Crystal  System  Functional  Remark  Segregation energy relative to dopants at the film center (negative when segregation is favored) [eV per N]
free-standing (101) slab of tetragonal (P42/nmc) ZrO2 with 6 cation layers  indexed on a 3.6 × 3.6 × 5.2 Å cell, bare, doped with 1 N for O and 1 F for O per 45 Å² cell, dopants in the outermost cation layer  r²SCAN on r²SCAN+rVV10 geometries  the same calculation in r2SCAN+rVV10 missed its lab check  -0.873
freestanding (100)-oriented HfO2 thin film 6 cation layers thick, cut from the ferroelectric orthorhombic Pca2_1 phase  polar axis c, 1×2 cell, bare, doped with 1 N for O and 1 F for O per 51 Å² cell, dopants in the second cation layer  LDA on r²SCAN+rVV10 geometries  the same calculation in r2SCAN+rVV10 missed its lab check; the doped film is only metastable; the doped film is only metastable with the dopants in the middle  -0.127
freestanding (010)-oriented Hf0.5Zr0.5O2 thin film 6 cation layers thick, cut from the ferroelectric orthorhombic Pca2_1 phase  polar axis c, Hf and Zr in alternate planes, 2×1 cell, bare, doped with 2 N for O and 1 O vacancy per 53 Å² cell, dopants in the outermost cation layer  r²SCAN+rVV10  this method missed its lab check; the doped film is only metastable with the dopants in the middle; includes a rearrangement of a face with the dopants in the middle  -0.134